Simulation summary

crystal	functional	remark	result
silicon (100) (Fd-3m) covered by lithium iodide (100) (Fm-3m)	r²SCAN+rVV10	-	W_sep 0.541 J m⁻²; shortest interatomic distance across the interface 2.60 Å; interface dipole barrier -1.23 eV
aluminum electrode on amorphous alumina	r²SCAN with HSE06 band edges	a learned potential made the glass; doubtful	p-SBH 4.61 eV
ML tungsten diselenide in contact with indium (001)	r²SCAN+rVV10 with HSE06 band edges	this method failed a lab check: a barrier's change between two contacts, against spectra	n-SBH 0.665 eV; p-SBH 1.08 eV
thulium oxide (110) (Ia-3)/potassium tetrachloroplatinate (201) (P4/mmm)	r²SCAN+rVV10 with HSE06 band edges	4f levels left out	valence band offset of Tm2O3 with respect to K2PtCl4 -0.0443 eV; conduction band offset of Tm2O3 with respect to K2PtCl4 2.53 eV
interface of AlGaN (Al content 43.75%) with InAlN (In content 12.5%), (0001) orientation, at the in-plane lattice constant of In0.125Al0.875N	HSE06 + SOC	-	conduction band offset of In0.125Al0.875N with respect to Al0.4375Ga0.5625N 0.108 eV; calculated bandgap of Al0.4375Ga0.5625N 4.14 eV; calculated bandgap of In0.125Al0.875N 4.40 eV
Fm-3m MgS(100) on C2/c BiVO4(010)	r²SCAN+rVV10 with HSE06 band edges	-	valence band offset of MgS with respect to BiVO4 1.75 eV; conduction band offset of MgS with respect to BiVO4 2.45 eV
titanium (0001) (P63/mmc) covered by ZrW2 (111) (Fd-3m)	r²SCAN+rVV10	-	W_sep 5.82 J m⁻²; shortest interatomic distance across the interface 2.65 Å; contact potential difference Φ(ZrW2) − Φ(Ti) 0.517 eV
hafnium disulfide (0001) (P-3m1)/hafnium oxide (111) (Fm-3m)	r²SCAN+rVV10 with HSE06 band edges	-	valence band offset of HfS2 with respect to HfO2 0.542 eV; conduction band offset of HfS2 with respect to HfO2 -3.04 eV